Q: What does HSE06 give for antiperovskite Ca3SnO [#221]?
A: The min. optical phonon freq. at Γ (imag. as negative) is 114.1 1/cm.

Q: What does PET-MAD-S 1.6 (machine-learned potential) give for stannite Cu2ZnGeTe4 (+0.75% uniaxial strain along [100])?
A: The min. optical phonon freq. at Γ (imag. as negative) is 59.63 1/cm.